Simulation summary

formula  case  theory  remark  result
reaction GeH(GeH3)2-GeH3 + NH2O⁻ (Ge-Ge cleavage, aqueous, Ge cluster model)  3 further explicit waters, etchant at 1 mol/L, direct path with no adduct  LC-ωPBE-D3(BJ)/SMD//B3LYP-D4  this method missed its lab check; ωB97M-V's barriers for Ge and SiGe are far above those from measured etch rates  effective activation Gibbs energy at 25 °C (maximum rise above the lowest preceding minimum, reactants included) 136.5 kJ/mol; log10 of the Eyring rate constant per bond (s⁻¹) at 25 °C and 1 M etchant -11.1
Si–N bond-breaking reaction between H3PO4 and Si(NH2)3-NH2 (silicon nitride in the cluster approximation) under aqueous conditions  6 further explicit waters, etchant at 1 mol/L, associative path  PBE0-D3(BJ)/SMD//B3LYP-D4  this method missed its lab check; ωB97M-V's Si-N barriers are far below those from measured etch rates  effective activation Gibbs energy at 25 °C (maximum rise above the lowest preceding minimum, reactants included) 46.9 kJ/mol; log10 of the Eyring rate constant per bond (s⁻¹) at 25 °C and 1 M etchant 4.6
hydrolytic cleavage of the germanium–silicon bond of the SiGe model compound Ge(SiH3)3-SiH3 facilitated by aqueous NH3  3 further explicit waters, etchant at 1 mol/L, direct path with no adduct  r²SCAN-D4/SMD//B3LYP-D4  this method missed its lab check; ωB97M-V's barriers for Ge and SiGe are far above those from measured etch rates  effective activation Gibbs energy at 25 °C (maximum rise above the lowest preceding minimum, reactants included) 173.0 kJ/mol; log10 of the Eyring rate constant per bond (s⁻¹) at 25 °C and 1 M etchant -17.5
breaking of the silicon-silicon bond in Si(SiH3)(OH)2-SiH3 (a molecular model of silicon) by HF under aqueous conditions  no further explicit waters, etchant at 1 mol/L, direct path with no adduct  ωB97M-V/C-PCM//B3LYP-D4  this method missed its lab check  effective activation Gibbs energy at 25 °C (maximum rise above the lowest preceding minimum, reactants included) 154.5 kJ/mol; log10 of the Eyring rate constant per bond (s⁻¹) at 25 °C and 1 M etchant -14.3
aqueous cleavage of the Sn-O bond of Sn(OH)3-OIn(OH)2(H2O) (a cluster model of an oxide of In, Ga, Zn or Sn, such as IGZO or ITO) by H3PO4  3 further explicit waters, etchant at 1 mol/L, a path on which the metal first binds the new group  ωB97M-V/SMD//B3LYP-D4  this method missed its lab check; the metal has fewer neighbors than in many solids, so may react far more easily than its film; the metal may hold too few waters; ωB97M-V's barriers on metals are below measured ones; forms with a further bridge, which can be much lower, were left out  activation free energy at 25 °C (largest rise from the reactants or any earlier minimum, on or off the pathway) 62.9 kJ/mol; log10 of the Eyring rate constant per bond (s⁻¹) at 25 °C and 1 M etchant 1.8
Ta–O bond cleavage in TaO(OH)2-OTaO(OH)2 (Ta2O5 cluster model) by acetic acid in aqueous solution  3 further explicit waters, etchant at 1 mol/L, an alternative to the lowest path found, a path on which the metal first binds the new group  r²SCAN-D4/SMD//B3LYP-D4  this method missed its lab check; the metal has fewer neighbors than in many solids, so may react far more easily than its film; the metal may hold too few waters; ωB97M-V's barriers on metals are below measured ones; forms with a further bridge, which can be much lower, were left out  effective activation Gibbs energy at 25 °C (maximum rise above the lowest preceding minimum, reactants included) 52.3 kJ/mol
breaking of the silicon-silicon bond in SiH2(SiH3)-SiH3 (a molecular model of silicon) by HF under aqueous conditions  4 further explicit waters, etchant at 1 mol/L, an alternative to the lowest path found, associative path  PBE0-D3(BJ)/SMD//B3LYP-D4  this method missed its lab check  effective activation Gibbs energy at 25 °C (maximum rise above the lowest preceding minimum, reactants included) 115.9 kJ/mol
the aqueous oxidation of the Si-Si bond of SiH3-SiH3 (a cluster model of silicon) by HO2⁻  6 further explicit waters, etchant at 1 mol/L, an alternative to the lowest path found, multistep oxidation  LC-ωPBE-D3(BJ)/SMD//B3LYP-D4  this method missed its lab check  effective activation Gibbs energy at 25 °C (maximum rise above the lowest preceding minimum, reactants included) 100.4 kJ/mol
wet-etch reaction in which liquid water breaks the Si-Si bond of silicon modeled as a Si(OH)3-SiH(SiH3)2 cluster  3 further explicit waters, in pure water, an alternative to the lowest path found, associative path  LC-ωPBE-D3(BJ)/SMD//B3LYP-D4  this method missed its lab check  effective activation Gibbs energy at 25 °C (maximum rise above the lowest preceding minimum, reactants included) 103.6 kJ/mol
Si–N bond-breaking reaction between HF and SiF3-N(SiH3)2 (silicon nitride in the cluster approximation) under aqueous conditions  2 further explicit waters, etchant at 1 mol/L, associative path  ωB97M-V/C-PCM//B3LYP-D4  this method missed its lab check; ωB97M-V's Si-N barriers are far below those from measured etch rates  effective activation Gibbs energy at 25 °C (maximum rise above the lowest preceding minimum, reactants included) 42.7 kJ/mol; log10 of the Eyring rate constant per bond (s⁻¹) at 25 °C and 1 M etchant 5.3
B-N bond hydrolysis of B(NH2)(OH)-NHB(NH2)2 (BN cluster model) in water  3 further explicit waters, in pure water, associative path  DLPNO-CCSD(T)/CBS//B3LYP-D4 plus ωB97M-V/SMD solvation  this method missed its lab check  effective activation Gibbs energy at 25 °C (maximum rise above the lowest preceding minimum, reactants included) 94.1 kJ/mol; lg(k/s⁻¹) per bond from Eyring theory in pure H2O at 25 °C -3.7
the aqueous oxidation of the In-P bond of In(OH)2(H2O)-PH2 (a cluster model of InP) by H2O2  2 further explicit waters, etchant at 1 mol/L, multistep oxidation  r²SCAN-D4/SMD//B3LYP-D4  this method missed its lab check; B3LYP-D4 and ωB97M-V disagree, so the saddle may be misplaced; the metal has fewer neighbors than in many solids, so may react far more easily than its film; the metal may hold too few waters; ωB97M-V's barriers on metals are below measured ones  effective activation Gibbs energy at 25 °C (maximum rise above the lowest preceding minimum, reactants included) 72.5 kJ/mol; log10 of the Eyring rate constant per bond (s⁻¹) at 25 °C and 1 M etchant 0.1
aqueous cleavage of the Y-O bond of Y(OH)2(H2O)-OSi(OH)3 (a cluster model of a silicate of Y) by water  3 further explicit waters, in pure water, hydrolysis  ωB97M-V/C-PCM//B3LYP-D4  this method missed its lab check; the metal has fewer neighbors than in many solids, so may react far more easily than its film; the metal may hold too few waters; ωB97M-V's barriers on metals are below measured ones; forms with a further bridge, which can be much lower, were left out  effective activation Gibbs energy at 25 °C (maximum rise above the lowest preceding minimum, reactants included) 37.4 kJ/mol; lg(k/s⁻¹) per bond from Eyring theory in pure H2O at 25 °C 6.2
rupture of the Si–N linkage upon HF2⁻ attack on Si(OH)3–NHSiH3 (a molecular model of silicon nitride) in aqueous media  2 further explicit waters, etchant at 1 mol/L, an alternative to the lowest path found, associative path  DLPNO-CCSD(T)/CBS//B3LYP-D4 plus ωB97M-V/SMD solvation  this method missed its lab check; ωB97M-V's Si-N barriers are far below those from measured etch rates  effective activation Gibbs energy at 25 °C (maximum rise above the lowest preceding minimum, reactants included) 62.3 kJ/mol
the aqueous cleavage of the Si-O bond of SiF3-OSiH3 (a cluster model of SiO2) by water (helped by acetic acid)  3 further explicit waters, etchant at 1 mol/L, associative path  ωB97M-V/C-PCM//B3LYP-D4  this method missed its lab check  effective activation Gibbs energy at 25 °C (maximum rise above the lowest preceding minimum, reactants included) 38.2 kJ/mol; log10 of the Eyring rate constant per bond (s⁻¹) at 25 °C and 1 M etchant 6.1
attack by H2O2, with retention of its O–O bond, that ruptures the Zr–O bond of a Zr(OH)3-OZr(OH)3 cluster representing ZrO2 in aqueous medium  3 further explicit waters, etchant at 1 mol/L, a path on which the metal first binds the new group  r²SCAN-D4/SMD//B3LYP-D4  this method missed its lab check; the metal has fewer neighbors than in many solids, so may react far more easily than its film; the metal may hold too few waters; ωB97M-V's barriers on metals are below measured ones; forms with a further bridge, which can be much lower, were left out  effective activation Gibbs energy at 25 °C (maximum rise above the lowest preceding minimum, reactants included) 48.7 kJ/mol; log10 of the Eyring rate constant per bond (s⁻¹) at 25 °C and 1 M etchant 4.3
aqueous-phase Si–H scission by OH⁻ in the Si(SiH3)3-H cluster model of Si  no further explicit waters, etchant at 1 mol/L, associative path  DLPNO-CCSD(T)/CBS//B3LYP-D4 plus ωB97M-V/SMD solvation  this method missed its lab check; with so few waters the barrier may be far off  effective activation Gibbs energy at 25 °C (maximum rise above the lowest preceding minimum, reactants included) 44.5 kJ/mol; log10 of the Eyring rate constant per bond (s⁻¹) at 25 °C and 1 M etchant 5.0
W–N bond scission in WO2(OH)-NHWO2OH (oxidized W nitride surface cluster) by aqueous HF in the presence of H3O⁺  3 further explicit waters, etchant at 1 mol/L, its parts already together, an alternative to the lowest path found, a path on which the metal first binds the new group  ωB97M-V/SMD//B3LYP-D4  this method missed its lab check; the metal has fewer neighbors than in many solids, so may react far more easily than its film; the metal may hold too few waters; ωB97M-V's barriers on metals are below measured ones; forms with a further bridge, which can be much lower, were left out  effective activation Gibbs energy at 25 °C (maximum rise above the lowest preceding minimum, reactants included) 30.9 kJ/mol
H2O2/NH3 oxidation of the Ge-Ge bond in Ge(GeH3)3-GeH3, a cluster model of germanium, in water  3 further explicit waters, etchant at 1 mol/L, its parts already together, one-step oxidation  PBE0-D3(BJ)/SMD//B3LYP-D4  this method missed its lab check; ωB97M-V's barriers for Ge and SiGe are far above those from measured etch rates  effective activation Gibbs energy at 25 °C (maximum rise above the lowest preceding minimum, reactants included) 124.8 kJ/mol; log10 k (Eyring, per bond, k in s⁻¹, 25 °C, 1 M preassociated etchant) -9.1
the aqueous cleavage of the Si-O bond of Si(OSiH3)(CH3)2-OSiH3 (a cluster model of a low-k organosilicate) by OH⁻ with N(CH3)4⁺  3 further explicit waters, etchant at 1 mol/L, its parts already together, associative path  PBE0-D3(BJ)/SMD//B3LYP-D4  this method missed its lab check  effective activation Gibbs energy at 25 °C (maximum rise above the lowest preceding minimum, reactants included) 64.2 kJ/mol; log10 k (Eyring, per bond, k in s⁻¹, 25 °C, 1 M preassociated etchant) 1.5
peracetic acid oxidation of the Si-H bond of SiH(OH)2-H in water  3 further explicit waters, etchant at 1 mol/L, multistep oxidation  r²SCAN-D4/SMD//B3LYP-D4  this method missed its lab check  effective activation Gibbs energy at 25 °C (maximum rise above the lowest preceding minimum, reactants included) 54.9 kJ/mol; log10 of the Eyring rate constant per bond (s⁻¹) at 25 °C and 1 M etchant 3.2
the aqueous oxidation of the In-As bond of In(OH)2(H2O)-AsH2 (a cluster model of InAs) by H2O2  1 further explicit water, etchant at 1 mol/L, multistep oxidation  PBE0-D3(BJ)/SMD//B3LYP-D4  this method missed its lab check; the metal has fewer neighbors than in many solids, so may react far more easily than its film; the metal may hold too few waters; ωB97M-V's barriers on metals are below measured ones  effective activation Gibbs energy at 25 °C (maximum rise above the lowest preceding minimum, reactants included) 108.2 kJ/mol; log10 of the Eyring rate constant per bond (s⁻¹) at 25 °C and 1 M etchant -6.2
aq. H2O2 oxidation of GeH2(OH)-TeGeH3 (Ge-Te bond, GeTe cluster model)  3 further explicit waters, etchant at 1 mol/L, a second alternative to the lowest path found, multistep oxidation  PBE0-D3(BJ)/SMD//B3LYP-D4  this method missed its lab check  effective activation Gibbs energy at 25 °C (maximum rise above the lowest preceding minimum, reactants included) 107.9 kJ/mol
cleavage of the Si–C bond in Si(OH)3-CH3, a molecular model of low-k organosilicate glass, by aqueous HF  6 further explicit waters, etchant at 1 mol/L, associative path  ωB97M-V/SMD//B3LYP-D4  this method missed its lab check  effective activation Gibbs energy at 25 °C (maximum rise above the lowest preceding minimum, reactants included) 164.5 kJ/mol; log10 of the Eyring rate constant per bond (s⁻¹) at 25 °C and 1 M etchant -16.0; log k2 (Eyring, per bond, k2 in M⁻¹ s⁻¹, 25 °C, infinite dilution) -16.0
oxidation of the Si–H bond in the silicon cluster model SiH(SiH3)2–H by aqueous H2O2  3 further explicit waters, etchant at 1 mol/L, an alternative to the lowest path found, one-step oxidation  ωB97M-V/SMD//B3LYP-D4  this method missed its lab check  effective activation Gibbs energy at 25 °C (maximum rise above the lowest preceding minimum, reactants included) 158.9 kJ/mol
aqueous cleavage of the Si-N bond of Si(OPO(OH)2)(OH)2-NHSiH3 (a cluster model of nitride in phosphoric acid) by H2F3⁻  3 further explicit waters, etchant at 1 mol/L, associative path  ωB97M-V/C-PCM//B3LYP-D4  this method missed its lab check; ωB97M-V's Si-N barriers are far below those from measured etch rates  effective activation Gibbs energy at 25 °C (maximum rise above the lowest preceding minimum, reactants included) 17.5 kJ/mol; log10 of the Eyring rate constant per bond (s⁻¹) at 25 °C and 1 M etchant 9.7
Si–N bond-breaking reaction between NH3 and Si(OH)3-NH2 (silicon nitride in the cluster approximation) under aqueous conditions  3 further explicit waters, etchant at 1 mol/L, associative path  r²SCAN-D4/SMD//B3LYP-D4  this method missed its lab check; ωB97M-V's Si-N barriers are far below those from measured etch rates  effective activation Gibbs energy at 25 °C (maximum rise above the lowest preceding minimum, reactants included) 42.2 kJ/mol; log10 of the Eyring rate constant per bond (s⁻¹) at 25 °C and 1 M etchant 5.4
the aqueous cleavage of the Si-Si bond of SiH-Si at a corner of a ten-atom cage cut from silicon and capped with H, as on a (111) face (a cluster model of silicon) by NH2O⁻  3 further explicit waters, etchant at 1 mol/L, associative path  r²SCAN-D4/SMD//B3LYP-D4  this method missed its lab check  effective activation Gibbs energy at 25 °C (maximum rise above the lowest preceding minimum, reactants included) 70.0 kJ/mol; log10 of the Eyring rate constant per bond (s⁻¹) at 25 °C and 1 M etchant 0.5
the aqueous oxidation of the Ge-Si bond of GeH(OH)2-SiH3 (a cluster model of SiGe) by H2O2 with NH3  3 further explicit waters, etchant at 1 mol/L, its parts already together, multistep oxidation  ωB97M-V/SMD//B3LYP-D4  this method missed its lab check; ωB97M-V's barriers for Ge and SiGe are far above those from measured etch rates  effective activation Gibbs energy at 25 °C (maximum rise above the lowest preceding minimum, reactants included) 53.3 kJ/mol; log10 k (Eyring, per bond, k in s⁻¹, 25 °C, 1 M preassociated etchant) 3.5
the aqueous cleavage of the Si-Si bond of SiH(SiH3)2-SiH3 (a cluster model of silicon) by OH⁻  3 further explicit waters, etchant at 1 mol/L, associative path  DLPNO-CCSD(T)/CBS//B3LYP-D4 plus ωB97M-V/SMD solvation  this method missed its lab check  effective activation Gibbs energy at 25 °C (maximum rise above the lowest preceding minimum, reactants included) 63.8 kJ/mol; log10 of the Eyring rate constant per bond (s⁻¹) at 25 °C and 1 M etchant 1.6
wet-etch reaction in which liquid water breaks the Si-Si bond of silicon modeled as a SiF3-Si(OH)3 cluster  3 further explicit waters, in pure water, associative path  ωB97M-V/SMD//B3LYP-D4  this method missed its lab check  effective activation Gibbs energy at 25 °C (maximum rise above the lowest preceding minimum, reactants included) 88.1 kJ/mol; lg(k/s⁻¹) per bond from Eyring theory in pure H2O at 25 °C -2.6